According to r²SCAN, orthorhombic Y2La4SbP3 (No. 38) has a mean interatomic distance between phosphorus and its 9 nearest neighbouring atoms of 3.170 Å.
At the PBEsol level, Li2Sr2AsP (Pmc21) shows a mean interatomic distance between phosphorus and its 9 nearest neighbouring atoms of 2.949 Å.